Q: What does HISS give for a Zn-for-Mg substitution in periclase (magnesium oxide) (μ_tot(q = +1) = 1 μB, μ_tot(q = 0) = 0 μB) (remark: from an extrapolated curve; such barriers missed their lab check, and real ones can be far lower)?
A: The Marcus-theory energy barrier to hole capture, initial charge 0 is 0.11 eV.

Task: estimate the DFT (r2SCAN) result for Fe in an interstitial position in baddeleyite-type hafnium oxide (μ_tot(q = 0) = 2 μB, μ_tot(q = -1) = 1 μB) (remark: the host also self-traps holes; from an extrapolated curve; such barriers missed their lab check, and real ones can be far lower).
Answer: Marcus-theory energy barrier to hole capture, initial charge -1 2.37 eV

Q: What does hybrid DFT (HSE06) give for interstitial H next to interstitial N in wurtzite GaN in P63mc (net spin 0 μB at charge +2 and 1 μB at charge +1) (remark: the pair isn't bound at some charges; such barriers missed their lab check, and real ones can be far lower)?
A: The Marcus electron-capture barrier, q = +2 is 1.31 eV, the classical barrier to hole trapping by the defect in charge state +1, from configuration-coordinate curves is 0.19 eV and the Marcus-theory energy barrier to hole capture, initial charge +1 is 0.19 eV.